TaNb3Ni4Pt4 (Pmm2)
functional: MS-PBEl
remark: doubtful: it includes the strain energy of another functional's geometry
energy of mixing ΔE_mix (reference states: NbNiPt and TaNiPt, both in space group Pmmn): 0.217 meV/atom

TaNbNi2Pt2 (Pmm2)
functional: r2SCAN meta-GGA
remark: doubtful: it includes the strain energy of another functional's geometry
energy of mixing ΔE_mix (reference states: NbNiPt and TaNiPt, both in space group Pmmn): 1.944 meV/atom